MEAM (force field) predicts that B19 TiPt [Pmma] (+3.38% shear strain between [100] and [010]) (remark: without LO-TO splitting) has a highest phonon wavenumber at q = 0 (without LO–TO splitting) of 304 1/cm.
HSE06 hybrid DFT predicts that hexagonal diamond Si [P63/mmc] (-1% uniaxial strain along [0001]) has a calculated smallest direct gap of 1.617 eV. In experiments on unstrained Si (phase not stated), the smallest direct gap is 3.4 eV (4 K).
SOGGA11 gives tetragonal ZnTl2SnP4 (zinc thallium tin phosphide) [I-42m] a V/N of 25.3 Å³ per atom.
r2SCAN meta-GGA predicts that trigonal Eu2O2Se [P-3m1] (-2% uniaxial strain along [11-20]) (remark: without LO-TO splitting) has a highest phonon wavenumber at q = 0 (without LO–TO splitting) of 405 1/cm.
PBEsol+DMFT predicts that cubic Ti-Pt-In compound Ti6PtIn [Pm-3] has a maximum dynamically screened moment of a d shell in the paramagnetic state of 0.240 μ_B, a maximum equal-time d-shell moment of 1.660 μ_B and a quasiparticle mass enhancement 1/Z of 1.240.
GW (G0W0@r²SCAN) predicts that rhombohedral ordered Mg0.25Zn0.75S0.5Se0.5 [R3m] (-1% uniaxial strain along [0001]) has a calculated smallest direct gap of 2.979 eV.
r²SCAN+SOC gives rhombohedral Ba3Mg3SbAs2H3 [R3] a V/N of 23.7 Å³ per atom.
RPA@r²SCAN gives tetragonal GaNbO4 (gallium niobium oxide) [I-4m2] a ΔH_f of -2.42 eV per atom.
r2SCAN meta-GGA predicts that La3PSeS [C2] has a V/N of 27.3 Å³ per atom.
HSE06 hybrid DFT gives cubic W-Mn compound WMn2 [Fd-3m] a lowest optical phonon frequency at Γ (imaginary shown as negative) of -215.2 1/cm.
GGA-PBEsol gives In4PAsSb2 [R3m] a V/N of 30.6 Å³ per atom.
HSE06 hybrid DFT predicts that orthorhombic BaPbTi2O6 (barium lead titanium oxide) [Pmm2] has a calculated bandgap energy of 3.47 eV.
GAM predicts that orthorhombic InHBr [Immm] has a lowest optical phonon frequency at Γ (imaginary shown as negative) of 24.20 1/cm, an average electronic part of the relative permittivity of 3.926 and an orientationally averaged refractive index in the long-wavelength limit of 1.982.
SevenNet-l3i5 (machine-learned potential) gives Be3MgSeTe3 [R3m] a ΔH_f of -0.51 eV per atom.
PET-OMAD-S (machine-learned potential) gives hexagonal ordered RbAgSe0.5Te0.5 [P-6m2] a bulk modulus B_0 of 28 GPa.
HSE06 hybrid DFT predicts that cubic Ca-La-Cu-Ga compound CaLaCuGa [F-43m] has a lowest optical phonon frequency at Γ (imaginary shown as negative) of 70.52 1/cm.